{"compound": "MnNi3", "space_group": "Pm-3m, cubic", "system": "cell parameters taken from MnPt3", "method": "optB88-vdW", "calculated bandgap energy [eV]": 0.00, "measured": "unstrained MnNi3 (ordered fcc, Pm-3m): band gap = 0 eV (metallic, no gap)"}
{"compound": "BiIn3O6", "space_group": "R3, rhombohedral", "method": "GGA-PBEsol", "calculated bandgap energy [eV]": 1.74}
{"compound": "YSc2Ga3N6", "space_group": "P3m1, trigonal", "method": "HSE", "calculated bandgap energy [eV]": 1.80}
{"compound": "Ti2TaNbN4", "space_group": "P2/m, monoclinic", "system": "at p = 4 GPa", "method": "r²SCAN", "calculated bandgap energy [eV]": 0.00}